At the PBEsol + Landauer transport level, the N-terminated rock-salt TaN(111) / MnP-type NiSi(010) junction (bottom layer named first, 10:3 surface-cell coincidence, residual strain ≤ 1.7%, close-packed rows at 7° to those of the preceding crystal) (remark: the same calculation in r2SCAN missed its lab check on sharp joins of pure metals; an idealized interface; a form of nearly equal energy has another resistance; a layer is distorted or partly rebuilt) shows a RA product of 4.23 fΩ m², an average electron reflection probability on incidence from the upper NiSi of 67.0 % and a Landauer conductance per unit area of 0.1842 ×10¹⁵ S/m².

At the rev-vdW-DF2 level, the band of the Si-O stretch of O bonded to Mg and Si (one mode per cell) at the reacting site after the step O-SiMe3* + MgCp2 → O-Mg(C5H5)* + Si(C5H5)Me3 (earlier: SiMe3(NMe2) binds at O-H and loses NMe2 as HNMe2) on α-cristobalite SiO₂(101) slab bearing 4.9 single silanols (≡Si-OH) per square nanometer of surface (cell area 1.6 nm²) (remark: the product may have lower forms) shows an average interatomic distance in the bonds that stretch of 1.601 angstrom.

According to r2SCAN+rVV10, an isolated Hf adatom on the clean, W-terminated WC(0001) surface (remark: this method missed its lab check on metal adatoms) has an adatom adsorption energy, E_ads = E(slab+atom) − E(slab) − E(atom) of -5.896 eV.

According to ωB97X-D3(BJ), the reactant complex of the gas-phase oxidative addition Ir(acac)(CO) + H2S → IrH(acac)(SH)(CO) (singlet; acac: acetylacetonate) has a S–H distance (bond broken in the reaction) of 1.35 angstrom, a Mayer bond order of the S–H bond broken in the reaction of 0.94, a d(Ir–S) for the bond formed by the reaction of 2.25 angstrom, a bond order (Mayer) of the Ir–S bond formed on going from reactants to products of 0.90, a d(Ir–H) for the bond formed by the reaction of 2.86 angstrom and a bond order (Mayer) of the Ir–H bond formed on going from reactants to products of 0.00.

According to HSE06-D3(BJ)//r2SCAN+rVV10, the reaction Hf(C2H5)2* + 2 F* → Hf vacancy + HfF2(C2H5)2(g) at a top Hf atom (originally bonded to 6 F; already out on the surface, 6.3 Å from its lattice site) on m-HfO₂(1̄11) fluorinated to 18.3 F per nm² (restructured surface, 1.31 nm² supercell) (remark: not checked against measurements; the surface has many rebuilt forms, and lower ones may exist; the surface is metastable, as it has a lower form) has an energy required for desorption of the etch product of 2.49 eV.

According to BEEF-vdW on rev-vdW-DF2 geometries, an ordered monolayer of the thiol C6HF5S (R-SH → RS* + ½ H2, R = pentafluorophenyl) on unmodified copper (100) (3.94 molecules/nm², 2 per cell) (remark: not checked against measurements) has a WF of the uncoated surface of 4.77 eV.

According to optB86b-vdW, an AbbA BaaB bilayer of GaSe-type Ga₂SeTe with an Te/Te interface, atomic planes Se-Ga-Ga-Te-Te-Ga-Ga-Se from the bottom (stacking written from the bottom layer up, anion sites capitalized) (remark: not checked against measurements) has an interlayer shear mode of rigid layers of 13.3 1/cm and an interlayer breathing mode frequency in the rigid-layer approximation of 23.8 1/cm.

According to RPBE on r2SCAN geometries, Ti substituted at the Hf position in non-crystalline Hf₄₁Si₁₁N₄₈ (mean of the per-site values) (remark: not checked against measurements; a learned potential made the glass; sites were chosen for an easy hop of the host's atom) has an E_bind to an adjacent Hf vacancy (> 0 for attraction) of -0.26 eV, a barrier to jump into a neighbouring Hf vacancy of 1.11 eV and an Ea(vacancy hop) − Ea(Hf self-hop), from barrier difference minus vacancy binding of -0.29 eV.

According to HSE06, Au on Ga's site in zinc-blende GaAs (F-43m) (charge +1, spin 3/2, about C3v symmetry, nucleus: Au with 4 As at 2.51 to 2.53 Å, part of the defect and with the most spin) (remark: the ground state is unsure) has a Voronoi atomic spin population ρ of 0.442 electrons, a spin-up minus spin-down s occupation in the atom's PAW sphere of -0.015 electrons, a p-projected spin magnetization within the atom's PAW sphere of 0.121 electrons and a d-orbital spin population in the atom's PAW sphere of 0.233 electrons.

According to HSE06, the Mg_Si-Si_N associate in β-Si₃N₄ (N site surrounded by 3 Si atoms averaging 1.73 Å away, m_tot(q = 0) = 1 μB, m_tot(q = -1) = 0 μB, q = 0 not in its ground-state configuration) (remark: it has rearranged away from the named sites; such values missed their lab check) has a 0 K emission peak width (FWHM) for capture of a CBM electron by the 0 charge state of 0.51 eV and an emission linewidth at 0 K for hole capture by the -1 charge state of 0.52 eV.

According to optB86b-vdW on r2SCAN geometries, Ti_Zr in ZrB₂ (P6/mmm) (chemical-potential range limited by precipitation of the pure elements or by vacancies forming spontaneously, without other compounds as competing phases) (remark: not checked against measurements; may not be converged with the cell's size) has a solution energy of Ti under Zr-rich conditions, relative to bulk Ti of 0.30 eV and a solution energy of Ti under B-rich conditions, relative to bulk Ti of -2.86 eV.

At the HSE06 on r2SCAN geometries level, a Zn atom (bonded to 4 O; 3.34 Å from the defect) at interstitial H (charge -1; as H on metal; nearest metals Ga at 1.5 Å, Zn at 2.8 Å, Zn at 2.9 Å, Ga at 3.1 Å and Ga at 3.2 Å) in amorphous Ga-Zn oxide (Ga:Zn = 1:1) (remark: such values missed their lab check; a learned potential made the glass; usually not the lowest form at this charge) shows a ⁶⁷Zn quadrupole coupling C_Q (eQV_zz/h) of -25.1 MHz.

According to harmonic transition-state theory on r2SCAN+rVV10//rev-vdW-DF2, *CH₃C(CH₃)NCCHN → *CH₃C(CH₂)NCCHN + *H on the Co/Si-terminated CoSi₂(110) facet (remark: the same calculation in rev-vdW-DF2 missed its lab check on barriers) has a log10(kf/s⁻¹) at 200 °C of 2.3, a log10(kf/s⁻¹) at 300 °C of 3.9, a log10(kf/s⁻¹) at 400 °C of 5.1 and a log10(k_rev/s⁻¹) at 300 °C, per site at unit coverages of 5.3.

At the HSE06 level, the N_P-O_P associate in zinc-blende InP (charge 0, spin 1/2, about Cs symmetry, nucleus: N with 4 In at 2.23 to 2.25 Å, part of the defect, 2.25 Å from the atom with the most spin) shows a smallest-magnitude principal value of the ¹⁴N hyperfine tensor of 43.8 MHz, an intermediate-magnitude principal value of the ¹⁴N hyperfine tensor of 44.0 MHz, a largest-magnitude principal value of the ¹⁴N hyperfine tensor of 54.6 MHz and a core spin-polarisation contribution to the ¹⁴N Fermi contact term of -2.99 MHz.

According to r2SCAN, an added chlorine atom in amorphous W₂C (averaged over cells, excluding ZPE) (remark: not checked against measurements; the glass itself settled at a saddle, which makes this unsure; for H in metallic glasses such barriers are mostly above the measured ones; a learned potential made the glass) has an activation energy Qp for permeation from gaseous Cl₂ on a per-atom basis of 5.44 eV.

At the RPBE//r2SCAN+rVV10 level, the reaction O-H* + O-WF5* → (O)2WF4* + HF (later ligand exchange; following O-H* + WF6 → O-WF5* + HF; the grafted W is bonded to two O of the surface) on hydroxylated monoclinic HfO2(-111), with 2.3 terminal OH and 2.3 bridging OH per nm² (1.31 nm² cell) (remark: not checked against measurements) shows a reaction energy ΔE with the products at infinite separation of 1.35 eV, a reaction energy excluding product desorption of 1.06 eV and a volatile by-product desorption energy of 0.29 eV.

According to PBEsol on r2SCAN geometries, vacancy-assisted Zn migration in TiSi₂ (Cmcm) (Si-site substitution plus Si vacancy, a < c < b cell convention, element-rich limits at the elemental phases or spontaneous vacancy onset, ignoring other compounds) (remark: the same calculation in r2SCAN missed its lab check; diffusion in real samples may be far faster) has a Q with thermal equilibrium vacancies (Ti-rich limit) of 0.95 eV and a Q with thermal equilibrium vacancies (Si-rich limit) of 1.96 eV.

At the PBEsol ΔSCF on r2SCAN+rVV10 geometries level, a C atom (bonded to 3 H and C) of intact adsorbed BuSH on bare NiSi(010), in the setting Pnma, whose b is the shortest axis (coverage 0.89 per nm²) (remark: its lab check passed, but had no case like this; the thin slab distorts; the surface is metastable, as it has a lower form; at best metastable, as a reacted form is lower; the hole is probably overscreened in this small cell) shows an EB(C 1s) (EF = 0, calibrated to one experimental line) of 284.69 eV.

According to RPBE on r2SCAN geometries, La solute in Mo₃Si (Pm3̄n) (chemical-potential range limited by precipitation of the pure elements or by vacancies forming spontaneously, without other compounds as competing phases) (remark: the same calculation in r2SCAN missed its lab check) has a Mo-rich equilibrium activation enthalpy of diffusion via V_Mo, with its most stable site as the zero of energy of 3.70 eV and an activation energy for Mo-vacancy-mediated diffusion at equilibrium under Si-rich conditions, referenced to the most stable site of 3.29 eV.

At the ωB97X-D3(BJ) level, gaseous PtH2F4 shows a total dipole moment of 2.92 D.

According to r2SCAN+rVV10 with HSE06 band edges, Rh on Mo's site in 2H-MoTe2 (P63/mmc) (remark: less sure for a partly filled d or f shell) has an E(+/0) - E_VBM of 0.51 eV, an E_CBM - E(+/0) of 0.68 eV, an E(0/-) - E_VBM of 0.93 eV and an E_CBM - E(0/-) of 0.26 eV.

At the HSE06 (partly with r2SCAN force constants) + T-matrix and Boltzmann transport level, Ni_In in bixbyite In₂O₃ (Ia3̄) (S₆-symmetric In site, charge -1, 2 unpaired electrons, free-carrier scattering excluded) (remark: the same calculation in r2SCAN missed its lab check on dopants that give free carriers; the defect's scattering is probably a little low; leaves out scattering by the defect's spin or reorientation) shows a defect density required to reduce the lattice thermal conductivity by 10% at room temperature of 3.8e+20 cm^-3.

At the r2SCAN level, an In atom (with a share of the trapped electrons; neighbours O at 2.09, 2.10 and 2.18 Å; nearest metal In at 2.96 Å; 3.32 Å from the defect) at interstitial H (charge -1; as a hydroxyl; nearest metals Zn at 2.6 Å, Zn at 2.6 Å, In at 2.7 Å, In at 2.7 Å and Zn at 3.0 Å) in amorphous In-Zn-O with In:Zn = 1:1 (remark: a learned potential made the glass; it may ionize in a larger cell; metals trap two of the electrons, and in HSE06 such forms are almost never as stable as charge +1; includes a lasting rearrangement of the glass) shows a change in s-orbital occupation in the atomic sphere relative to the same atom in the defect-free structure of 0.13.

According to r2SCAN on HSE06 geometries, Mn_Ti in anatase TiO₂ (I4₁/amd) (charge 0, spin 3/2, about D2d symmetry, nucleus: Ti with 6 O at 1.91 to 1.99 Å, 3.02 Å from the atom with the most spin, mean of 4 alike) (remark: hardly checked against measurements for such a metal; in a test radical the isotropic part was over 25% off the all-electron value) has an A_iso(⁴⁷Ti) of -1.63 MHz and a ⁴⁷Ti anisotropic hyperfine coupling b (A∥ = a + 2b) of -0.24 MHz.

According to r2SCAN+rVV10, Eu-doped tetragonal (P42/nmc) ZrO₂ with Eu on 12.5% of cation sites and compensating vacancies on 3.12% of O sites (zero pressure, one Zr₂₈Eu₄O₆₂ SQS) (remark: not checked against measurements) has a shortest pseudocubic lattice parameter of 5.143 angstrom, an intermediate pseudo-cubic cell parameter of 5.145 angstrom and a longest pseudocubic lattice parameter of 5.173 angstrom.

At the rev-vdW-DF2 level, an ordered monolayer of the amine C8H19N (R-NH2 → RNH2*, R = octyl) on unmodified silver (111) (remark: this kind of calculation missed its lab check; at one density or more, not every molecule is bonded to the surface) shows a most stable coverage by energy per molecule (among 3.97, 4.63 and 5.56) of 5.56 molecules/nm².

At the r2SCAN ΔSCF on r2SCAN+rVV10 geometries level, an O atom (bonded to C; one of 2 alike) of intact adsorbed W(CO)6 on clean (100) facet of the cubic polymorph of TaN (distorted structure) (coverage = 0.65/nm2) (remark: its lab check passed, but had no case like this; the thin slab distorts; the surface is metastable, as it has a lower form; a lower magnetic state wasn't used; the slab is probably too thin, so it may be 0.4 eV off; a charge-transfer final state, so the main line may lie higher) shows an EB(O 1s) (EF = 0, calibrated to one experimental line) of 532.89 eV.

According to HSE06-D3(BJ)//r2SCAN+rVV10, the reaction O-H* + SnCl4 → O-SnCl3* + HCl (first ligand exchange) on a-InGaZnO₄ at a surface coverage of 6.9 OH/nm² (1.16 nm² supercell) (remark: not checked against measurements; one patch of a glass that a learned potential made; other bonds change too) has an overall reaction energy ΔE (isolated reactants → isolated products) of -0.74 eV.

At the r2SCAN level, the Zn_Al-V_N associate in wurtzite AlN (charge +2, atom: Al with 4 N at 1.82 to 2.22 Å and 1 Al at 2.64 Å, 2.6 Å from the defect) shows a QTAIM atomic charge of Al in the ground state of 2.38 e and a change in Al Bader charge relative to the perfect crystal of -0.03 e.

At the HSE06 level, Pb on Mg's site in MgO (Fm-3m) (net spin 0 μB at charge +2 and 1 μB at charge +1) shows a ΔQ (+2/+1) of 1.17 amu^½ Å and a ΔR_max between charge states +2 and +1 of 0.11 angstrom.

At the transition-state theory on RPBE//r2SCAN+rVV10 level, the reaction O-H* + WF6 → O-WF5* + HF (first ligand exchange) on hexagonal La₂O₃(0001) hydroxylated to 10.0 OH/nm² (1.20 nm² surface cell) (remark: r2SCAN+rVV10 missed its lab check on barriers; a higher saddle may lie on the way; a more strongly bound state lies off this path; other bonds change too) shows a lg(k/s⁻¹), adsorbed state → TS, at 100 °C of -4.2, a lg(k/s⁻¹), adsorbed state → TS, at 200 °C of -1.0, a lg(k/s⁻¹), adsorbed state → TS, at 300 °C of 1.1 and a lg(k/s⁻¹), adsorbed state → TS, at 400 °C of 2.5.

According to HSE06 on r2SCAN geometries, an O atom (neighbours Ga at 1.94 Å (which has 4 O), In at 2.22 Å (5 O), In at 2.22 Å (5 O), In at 2.30 Å (6 O); 1.67 Å from the defect) at an O vacancy (charge +2; the missing O was bonded to 2 In, 1 Ga and 1 Zn; nearest metals In at 2.0 Å, Ga at 2.1 Å, In at 2.6 Å, Zn at 2.8 Å and Zn at 3.2 Å) in a-InGaZnO (In:Ga:Zn = 3:1:2) (remark: such values missed their lab check; a learned potential made the glass; includes a lasting rearrangement of the glass; the sign means little, as η is near 1) has a ¹⁷O quadrupolar coupling constant C_Q of 2.20 MHz and a η (EFG) of 0.91.